First-principles data

the monoclinic Ti₆CN₅ (131) surface in C2/m was studied in RPBE, where its adsorption energy of whole NH3 in RPBE equals -0.35 eV.

The (110) surface of Heusler Co2TiSn in Fm-3m was studied in RPBE, where its adsorption energy of whole NH3 in RPBE equals -0.76 eV.

Within RPBE, the orthorhombic Nb₂ZrC₃ (010) surface in Immm is found to have an adsorption energy of whole NH3 in RPBE of -0.52 eV.

the rhombohedral Li₅Si₂ (0001) surface in R3̄m was studied in RPBE, where its adsorption energy of whole NH3 in RPBE equals -0.55 eV.

Within RPBE, the monoclinic TiHf₅C₆ (131) surface in C2/m is found to have an adsorption energy of whole NH3 in RPBE of -0.58 eV.

Within RPBE, the (201) surface of Sc4GeTe3 in Cmmm is found to have an adsorption energy of whole NH3 in RPBE of -0.70 eV.

The (001) surface of Th4Ge3Bi in Pmmm was studied in RPBE, where its adsorption energy of whole NH3 in RPBE equals -0.76 eV.